PBEsol on HSE06 geometries gives substitutional copper on the yttrium site (Cu(Y)) in bixbyite Y2O3 (charge -1, spin 1/2, on the Y site with 6 O at a mean 2.28 Å, about C1 symmetry, nucleus: O with 1 Cu at 2.13 Å and 3 Y at 2.24 to 2.34 Å, 2.13 Å from the atom with the most spin) an isotropic ¹⁷O hyperfine coupling a of -32.8 MHz, an axial ¹⁷O hyperfine coupling b (A∥ = a + 2b) of -18.8 MHz, a quadrupole coupling eQVzz/h of ¹⁷O of -3.29 MHz and a net spin on the atom (in its Voronoi cell) of 0.122 electrons.

PBEsol ΔSCF on r2SCAN geometries gives a gallium–gallium defect pair (Ga(Zr)–Ga(Zr)) in monoclinic ZrO2 (charge -2, atom: O with 1 Ga at 1.96 Å and 2 Zr at 2.14 to 2.17 Å, 2.0 Å from the defect) (remark: such values missed their lab check) a core-level O 1s binding-energy shift (relative to the same site in the perfect crystal) of -0.77 eV and a core-level O 1s binding-energy shift (relative to the mean over O's sites in the perfect crystal) of -0.54 eV.

LAK on r2SCAN geometries gives a Ga atom (bonded to 4 O; 2.54 Å from the defect) at interstitial H (charge -1; as a hydroxyl; nearest metals Zn at 2.4 Å, Zn at 2.5 Å, Zn at 2.5 Å, Ga at 2.5 Å and Zn at 2.9 Å) in amorphous In-Ga-Zn-O (In:Ga:Zn = 1:1:2) (remark: such values missed their lab check; a learned potential made the glass; it may ionize in a larger cell; metals trap two of the electrons, and in HSE06 such forms are almost never as stable as charge +1) a quadrupole coupling C_Q of ⁷¹Ga of -17.7 MHz.

r2SCAN+rVV10 gives the reaction Br(g) → Br(surface) on Br-adsorbed Ir(100) (θ = 3.4 Br/nm², initially adsorbate-free surface) (1.18 nm² cell) (remark: this method missed its lab check) a mean reaction energy (from zero up to this coverage) of -3.47 eV.

r2SCAN+rVV10 on rescaled rev-vdW-DF2 geometries predicts that migration of the N atom deeper into Al3Ti at its Al-terminated (110) surface (1.4 N atoms/nm², from its most stable site on the surface to that up to 2.15 Å deep) (remark: not checked against measurements) has an overall barrier (without zero-point energy) of 1.10 eV.

HSE gives a sulfur–sodium defect pair (S(O)–Na(i)) in α-quartz SiO2 (charge 0, spin 1/2, about C1 symmetry, nucleus: Na with 5 O at 2.17 to 2.59 Å and 1 S at 2.69 Å, part of the defect, 2.85 Å from the atom with the most spin) (remark: the isotropic part lacks core polarization) a principal ²³Na hyperfine value (smallest in size) of 3.90 MHz, a principal ²³Na hyperfine value (middle in size) of 3.96 MHz and a principal ²³Na hyperfine value (largest in size) of 5.07 MHz.

RPBE on r2SCAN+rVV10 geometries predicts that WZ AlN(0001) between (0001)-oriented ruthenium plates with no voltage across them (8 cation planes thick, hcp Ru strained to fit the film, abrupt single-domain model, with 1 N added for each outermost cation at its top interface, polarized toward the top interface) (remark: not checked against measurements) has an out-of-plane electric field in the film (negative if it opposes the polarization) of 0.6 MV/cm.

ωB97M-V//r2SCAN+rVV10 gives EtOH adsorbed on bare Ge(111), with adatoms and rest atoms (2×2) (coverage 0.60 per nm², intact) (remark: the same calculation in r2SCAN+rVV10 missed its lab check) an adsorption energy (negative if bound) of -0.47 eV.